Computed values

[ωB97X-D3(BJ)] gas-phase abstraction from HfF4 by SiCl3 to form HfF3 and SiCl3F: Hirshfeld stockholder charge on the first product's hafnium atom = 0.85 e, Si-F bond length in the second product (bond formed by the reaction) = 1.58 Å, second-product Mayer bond order for the newly created Si–F bond = 1.18, net charge on Si in the second product from Hirshfeld population analysis = 0.42 e